First-principles data

Substitutional carbon adjacent to substitutional sulfur in diamond-cubic Ge (net spin 1 μB at charge +1 and 0 μB at charge 0) was studied in HISS (remark: such values missed their lab check), where its E$_{rel}$ (q = +1, from the q = 0 geometry) equals 0.15 eV, its HR factor, q = +1, starting at the q = 0 geometry equals 6.7, its 1D effective phonon energy ħΩ, charge +1, +1/0 CCD equals 22 meV, its E$_{rel}$ (q = 0, from the q = +1 geometry) equals 0.16 eV, its HR factor, q = 0, starting at the q = +1 geometry equals 6.4 and its 1D effective phonon energy ħΩ, charge 0, +1/0 CCD equals 24 meV. Within DD-RSH-CAM, calcium replacing titanium in rutile (TiO$_2$) is found to have a magnitude of the Ca displacement from its lattice site for defect charge 0 of 0.32 Å. Silver replacing gallium in monoclinic Ga$_2$O$_3$ (charge -1, spin 1/2, on the Ga site with 6 O at a mean 2.00 Å, about C1 symmetry, nucleus: Ga with 4 O at 1.81 to 1.87 Å, 3.29 Å from the atom with the most spin) was studied in PBEsol on HSE06 geometries (remark: the isotropic part lacks core polarization), where its ⁶⁹Ga isotropic hyperfine coupling equals -8.72 MHz and its dipolar hyperfine coupling T(⁶⁹Ga) (A∥ = A$_{iso}$ + 2T) equals 1.54 MHz. The reaction AsH2C(CH3)3(g) → AsHC(CH3)3* + H* (dissociative adsorption) at the two atoms of one dimer (bare As and bare As) on clean (001) surface of GaAs in the c(4×4)β structure (the dimer is the middle one of its block, 1.28 nm² cell) was studied in r²SCAN+rVV10, where its zero-point energy correction to the activation energy from the adsorbed state equals -0.10 eV, its zero-point energy correction to the transition-state energy relative to the separated reactants equals -0.10 eV and its change in zero-point energy on adsorption, before reaction equals 0.00 eV. Within DFT-HSE06, cadmium replacing silicon in β-Si$_3$N$_4$ (charge 0, spin 1, about Cs symmetry, nucleus: N with 2 Si at 1.73 Å and 1 Cd at 2.10 Å, with the most spin) is found to have a ¹⁴N isotropic hyperfine coupling constant of 13.0 MHz, a ¹⁴N dipolar HFCC A$_{dip}$ (A∥ = A$_{iso}$ + 2A_dip) of 18.0 MHz, a C$_Q$(¹⁴N) of 4.62 MHz, an EFG asymmetry parameter η of 0.56, a net unpaired spin inside the atomic Voronoi polyhedron of 0.740 electrons and an integrated s spin density inside the atomic PAW sphere of 0.019 electrons. the reaction AlH3(N(CH3)3)* → AlH3* + N(CH3)3* on Al-terminated RuAl(100) precovered with 1.9 chd per nm² (1.61 nm² cell, chd: 1,3-cyclohexadiene) was studied in RPBE//rev-vdW-DF2 (remark: only an estimate, as no saddle converged), where its activation barrier relative to the adsorbed reactant equals 0.45 eV and its transition-state energy relative to the gas-phase reactant equals -0.71 eV. Within RPBE, diffusion of the pair of substitutional Mo and a vacancy on Si sites along the (131) twin boundary in C54 TiSi2 (with a the shortest axis and c the longest) (remark: not checked against measurements) is found to have a defect segregation energy with respect to bulk TiSi$_2$ (negative = bound) of -1.68 eV. gas-phase ligand exchange between Pt(CH$_2$CHCH$_2$)$_2$ and BH$_3$ to form PtH(CH$_2$CHCH$_2$) and BH$_2$CH$_2$CHCH$_2$ was studied in transition-state theory with Eckart tunneling on CCSD(T)//ωB97X-D3(BJ) (remark: not checked against measurements; its basis overbinds saddles with such heavy atoms, so the barrier is probably too low), where its log₁₀ of the second-order rate constant (cm³ molecule⁻¹ s⁻¹) in the infinite-pressure limit at 100 °C equals -20.2, its log₁₀ of the second-order rate constant (cm³ molecule⁻¹ s⁻¹) in the infinite-pressure limit at 200 °C equals -17.3, its log₁₀ of the second-order rate constant (cm³ molecule⁻¹ s⁻¹) in the infinite-pressure limit at 300 °C equals -15.4 and its log₁₀ of the second-order rate constant (cm³ molecule⁻¹ s⁻¹) in the infinite-pressure limit at 400 °C equals -14.4. Within RPBE on rescaled rev-vdW-DF2 geometries, a layer of atomic N on the stepped Ru(10-15) surface (9.9 N atoms/nm²) (remark: the same calculation in rev-vdW-DF2 missed its lab check on pure metals; metastable, as a structure with two adatoms bonded lies lower) is found to have an average N adsorption energy referenced to gaseous NH$_3$ less 3/2 H$_2$, negative if exothermic of 0.68 eV. Within r²SCAN on HSE06 geometries, boron replacing carbon adjacent to nitrogen replacing carbon in 3C-SiC [F$\bar{4}$3m, no. 216] (3C polytype, charge +1, spin 1/2, about Cs symmetry, nucleus: Si with 3 C at 1.89 Å and 1 B at 1.94 Å, 1.94 Å from the atom with the most spin) is found to have a net unpaired spin inside the atomic Voronoi polyhedron of -0.001 electrons. Within harmonic transition-state theory on rev-vdW-DF2, CHCHCO* dissociation into C$_2$H$_2$* and CO* on Ir(100) (remark: this method missed its lab check on barriers) is found to have a log10(k$_f$/s⁻¹) at 200 °C of 12.3, a log10(k$_f$/s⁻¹) at 300 °C of 12.4, a log10(k$_f$/s⁻¹) at 400 °C of 12.5 and a log10 of the reverse rate constant in s⁻¹ at 300 °C, per site at unit coverages of -1.4. A Zn atom (bonded to 4 O; 2.72 Å from the defect) at an O vacancy (charge 0; the missing O was bonded to 2 In, 1 Ga and 1 Zn; nearest metals In at 1.7 Å, Ga at 1.8 Å, In at 2.7 Å, Zn at 2.7 Å and Ga at 3.6 Å) in amorphous In-Ga-Zn oxide (In:Ga:Zn = 3:1:2) was studied in LAK on r²SCAN geometries (remark: such values missed their lab check; a learned potential made the glass), where its ⁶⁷Zn quadrupole coupling constant (C_Q) equals -23.2 MHz. Within PBEsol ΔSCF on r²SCAN+rVV10 geometries, an O atom (bonded to C and Al, and to Si of the surface) of intact adsorbed AlMe2(OiPr) on F-terminated Si(100)-(2×1) (one F per dimer atom) (coverage 0.85 per nm²) (remark: its lab check passed, but had no case like this; at best metastable, as a reacted form is lower) is found to have a BE(O 1s) relative to E$_{vac}$ of the surface prior to adsorption (single-line experimental calibration) of 538.87 eV. An In atom (with a share of the trapped electrons; neighbours O at 2.14, 2.16, 2.21 and 2.62 Å; nearest metal Zn at 2.65 Å; 3.39 Å from the defect) at interstitial H (charge -1; as a hydroxyl; nearest metals Zn at 2.4 Å, Zn at 2.6 Å, In at 2.7 Å, In at 2.8 Å and In at 2.8 Å) in amorphous In-Zn-O with In:Zn = 2:1 was studied in LAK ΔSCF on r²SCAN geometries (remark: not checked against measurements; a learned potential made the glass; it may ionize in a larger cell; metals trap two of the electrons, and in HSE06 such forms are almost never as stable as charge +1; without the cell's charged background, about 0.2 eV higher per unit of positive charge), where its ΔE$_B$(In 3d) with respect to the pristine-film In average equals -0.49 eV. Within PBE0-D3(BJ)/SMD//B3LYP-D4, the aqueous cleavage of the Ge-O bond of Ge(GeH3)3-OH (a cluster model of germanium) by F⁻ (3 further explicit waters, etchant at 1 mol/L, associative path) (remark: this method missed its lab check; the change with temperature is unreliable; rough, as its top isn't a saddle) is found to have a log10 of the Eyring rate constant per bond (s⁻¹) at 80 °C and 1 M etchant of -0.6. A Zn atom (bonded to 4 O; 3.39 Å from the defect) at interstitial H (charge -1; as a hydroxyl; nearest metals Zn at 2.5 Å, Zn at 2.5 Å, Zn at 2.6 Å, Zn at 2.6 Å and Zn at 2.9 Å) in amorphous Ga-Zn oxide (Ga:Zn = 1:5) was studied in LAK on r²SCAN geometries (remark: such values missed their lab check; a learned potential made the glass; it may ionize in a larger cell; metals trap two of the electrons, and in HSE06 such forms are almost never as stable as charge +1; includes a lasting rearrangement of the glass), where its ⁶⁷Zn quadrupole coupling constant (C_Q) equals 19.0 MHz. Within r²SCAN on r²SCAN+rVV10 geometries, a T-phase (P42/nmc) ZrO$_2$ (101) film with 6 layers of metal ions and vacuum on both sides (indexed on a 3.6 × 3.6 × 5.2 Å cell, with 2 H2O taken up on each face, doped with 2 N for O and 1 O vacancy per 45 Å² cell, dopants in the outermost cation layer) (remark: not checked against measurements; sensitive to the arrangement of H) is found to have a vacuum-level step change ΔΔE_vac (doped minus undoped, dopant side minus opposite side) of -0.29 eV. Within r²SCAN on HSE06 geometries, mercury replacing aluminum in alpha-Al$_2$O$_3$ [R$\bar{3}$c, no. 167] (charge 0, spin 1/2, about C1 symmetry, nucleus: O with 3 Al at 1.83 to 1.96 Å and 1 Hg at 2.28 Å, 2.69 Å from the atom with the most spin) is found to have an electric quadrupole interaction constant eQV_zz/h of O-17 of 1.69 MHz and a net unpaired spin inside the atomic Voronoi polyhedron of 0.079 electrons. a T-phase (P42/nmc) Hf$_{0.5}$Zr$_{0.5}$O$_2$ (112) film with 8 layers of metal ions and vacuum on both sides (indexed on a 3.6 × 3.6 × 5.2 Å cell, Hf and Zr in alternate planes, with 5 H2O taken up on each face per 37 Å² cell) was studied in one-shot HSE06 on r²SCAN+rVV10 orbitals and geometries (remark: not checked against measurements; it may have no barrier to the lower form; some molecules are loosely bound and turn easily; sensitive to the arrangement of H; only metastable; the k-mesh can miss a band edge), where its χ (from bulk CBM, face with higher E$_{vac}$) equals 1.11 eV and its electron affinity (EA) based on the bulk conduction band edge, on the side where the vacuum level is lower equals 0.66 eV. Within r²SCAN ΔSCF on r²SCAN+rVV10 geometries, a surface O atom (bonded to H, and to Al of the adsorbate; accepting an H bond from O; 1.0 Å above the adsorbate-free surface's top heavy atom) beside reacted AlMe2(OiPr) (turned into C5H14AlO2 (with OH from the slab, on Si)) on (100) surface of Si$_{0.5}$Ge$_{0.5}$ with each dimer capped by OH at silicon and H at germanium, the groups alternating sides along the row (coverage 0.82 per nm²) (remark: its lab check passed, but had no case like this; one random arrangement of the alloy; other products may be lower) is found to have a BE(O 1s) relative to E$_{vac}$ of the surface prior to adsorption (single-line experimental calibration) of 535.65 eV. a Si vacancy near the SiO$_2$/relaxed Si$_{0.75}$Ge$_{0.25}$(001) interface (1.2 Å into the Si0.75Ge0.25 from interface 1, at a site bonded to 1 Ge + 1 O + 2 Si, Fermi level at the VBM of Si0.75Ge0.25, against Si) was studied in DFT-r2SCAN (remark: one site in one model; includes a wider rearrangement of the stack; its rebonding leaves an atom further out short of a bond; not checked against measurements), where its E$_f$ (q = 0) equals 2.64 eV. One Kr atom in non-crystalline GeS$_2$ (at one cell's bottleneck, centred 1.85 Å from the nearest atom of the undisturbed glass, closest contact Kr to S 3.29 Å) was studied in PBE0-D3(BJ) on r²SCAN+rVV10 geometries (remark: not checked against measurements; a learned potential made the glass), where its percolation barrier for permeation through the glass, measured from the free gas equals 0.46 eV and its percolation barrier for diffusion through the glass, measured from the deepest site equals 0.59 eV. BH$_3$* + F* → BH$_2$* + HF* on Mo(321) (10.8 F/nm² precoverage) (1.11 nm² cell) was studied in RPBE//rev-vdW-DF2 (remark: not checked against measurements; the layer rearranges into a higher form than its reference, and a lower one may exist), where its Δ$_r$E for separately adsorbed species equals 0.28 eV. Vacancy-mediated ruthenium diffusion on the niobium sublattice in body-centered cubic Nb (path: the lowest for long-range travel) was studied in DFT-PBEsol (remark: this method makes the host too soft in shear; a loosely converged saddle; an unconfirmed saddle; this method missed its lab check), where its energy barrier to migration with the cell volume changed hydrostatically by -1.5% equals 1.648 eV, its energy barrier to migration with the cell volume changed hydrostatically by +1.5% equals 1.618 eV, its migration energy at -2% biaxial strain in the (110) plane for the most favorable orientation equals 1.548 eV, its migration energy at +2% biaxial strain in the (110) plane for the most favorable orientation equals 1.558 eV, its E$_m$ under [100] uniaxial stress at -1% strain (most favourable orientation) equals 1.630 eV and its E$_m$ under [100] uniaxial stress at +1% strain (most favourable orientation) equals 1.629 eV. GaN (wurtzite), Ca content 16.7% and Si content 16.7% of cation sites ((0001) film at 0% biaxial strain, one quasi-random Ga32Ca8Si8N48 cell, uniform polarization reversal through the layered hexagonal structure) was studied in DFT-PBEsol (remark: the same calculation in r2SCAN+rVV10 missed its lab check; real films switch at far lower fields), where its forward-switching intrinsic E$_c$, from the steepest gradient of the energy–polarization path equals 41.0 MV/cm and its backward intrinsic coercive field (maximum-slope estimate from the switching path) equals 44.4 MV/cm. A Ga atom (bonded to 5 O; 3.62 Å from the defect) at an O vacancy holding one H (charge -1; as H on metal; the missing O was bonded to 1 In, 1 Ga and 1 Zn; nearest metals In at 1.8 Å, Zn at 2.1 Å, Ga at 2.3 Å, In at 3.2 Å and In at 3.3 Å) in non-crystalline In–Ga–Zn oxide with [In]:[Ga]:[Zn] = 2:3:1 was studied in DFT-r2SCAN (remark: such values missed their lab check; a learned potential made the glass; it may ionize in a larger cell; metals trap two of the electrons, and in HSE06 such forms are almost never as stable as charge +1; includes a lasting rearrangement of the glass), where its gallium-71 quadrupolar coupling C_Q equals 22.3 MHz and its EFG asymmetry parameter η equals 0.78. Within HSE06 ΔSCF on r²SCAN+rVV10 geometries, a surface O atom (bonded to 4 Mg, and to C of the adsorbate; 0.3 Å above the adsorbate-free surface's top heavy atom) beside intact adsorbed hexafluorobutadiene on bare (100) face of MgO (coverage 0.71 per nm²) (remark: its lab check passed, but had no case like this; at best metastable, as a reacted form is lower) is found to have a BE(O 1s) relative to E$_{vac}$ of the surface prior to adsorption (single-line experimental calibration) of 537.02 eV and a XPS chemical shift of O 1s from the substrate component of 3.32 eV. Within transition-state theory with Eckart tunneling on ωB97M-V//ωB97X-D3(BJ), the protonolysis reaction WH$_2$Cl$_3$(g) + H$_2$(g) → WH$_3$Cl$_2$(g) + HCl(g) (remark: this method missed its lab check on rates; a structure keeps a stray imaginary mode; strong spin-orbit coupling is left out) is found to have a log₁₀ of the second-order rate constant (cm³ molecule⁻¹ s⁻¹) in the infinite-pressure limit at 100 °C of -26.6, a log₁₀ of the second-order rate constant (cm³ molecule⁻¹ s⁻¹) in the infinite-pressure limit at 200 °C of -23.7, a log₁₀ of the second-order rate constant (cm³ molecule⁻¹ s⁻¹) in the infinite-pressure limit at 300 °C of -21.7 and a log₁₀ of the second-order rate constant (cm³ molecule⁻¹ s⁻¹) in the infinite-pressure limit at 400 °C of -20.3. AlH$_3$F adsorbed on Al-terminated D023-ZrAl$_3$(110) was studied in rev-vdW-DF2, where its shortest aluminum-aluminum bond from adsorbate to surface equals 2.62 Å, its shortest adsorbate-to-substrate Al–Zr bond distance equals 2.98 Å, its shortest adsorbate-to-substrate F–Al bond distance equals 1.90 Å, its shortest adsorbate-to-substrate H–Al bond distance equals 1.75 Å, its shortest adsorbate-to-substrate H–Zr bond distance equals 1.99 Å and its d_Al–F of the adsorbed species equals 1.83 Å. Within rev-vdW-DF2, Mo(C6H6) adsorbed on Si-terminated Mo3Si(110) precovered with 17.7 Si per nm² (1.35 nm² cell) (remark: the search may have missed a lower arrangement of the layer) is found to have a shortest adsorbate-to-substrate Mo–Si bond distance of 2.50 Å, a maximum Mo-C bond length within the adsorbate of 2.35 Å and a largest C-C bond length inside the adsorbate of 1.43 Å. A Zn atom (bonded to 4 O; 3.76 Å from the defect) at interstitial H (charge -1; as H on metal; nearest metals Zn at 1.6 Å, Zn at 1.8 Å, Zn at 2.6 Å, Ga at 2.9 Å and Ga at 3.4 Å) in non-crystalline In–Ga–Zn oxide with [In]:[Ga]:[Zn] = 1:3:6 was studied in LAK on r²SCAN geometries (remark: such values missed their lab check; a learned potential made the glass; usually not the lowest form at this charge; includes a lasting rearrangement of the glass), where its ⁶⁷Zn quadrupole coupling constant (C_Q) equals -23.0 MHz. The reaction OH* + phenol → OPh* + H2O (surface group's replacement) on α-cristobalite SiO$_2$(101) at a hydroxyl coverage of 4.9 nm⁻² (one OH per silanol Si) (1.63 nm² cell) was studied in HSE06-D3(BJ)//r²SCAN+rVV10 (remark: not checked against measurements), where its activation energy from the adsorbed state equals 1.62 eV, its relative energy of the TS (separated reactants = 0) equals 0.61 eV and its activation barrier for the reverse reaction, starting from the adsorbed products equals 1.14 eV.